Computed values

InGaZnO₄ (amorphous, low density, 5.24 g/cm³), Zn atom (bonded to 4 O; 2.52 Å from the defect) at interstitial H (charge +1; as a hydroxyl; nearest metals Zn at 2.5 Å, Zn at 2.5 Å, In at 2.8 Å, In at 2.8 Å and Ga at 2.9 Å) / r²SCAN (remark: such values missed their lab check; a learned potential made the glass; includes a lasting rearrangement of the glass) / C_Q(⁶⁷Zn): 28.5 MHz / quadrupole asymmetry parameter η: 0.42